DFT results

| Formula | Symmetry | Method | Density [g/cm^3] | E_hull (compound itself excluded from the hull) [meV/atom] |
|---|---|---|---|---|
| PtCo₇As₁₆O₄₈ | C2/m | r2SCAN+U | 5.89 | 23 |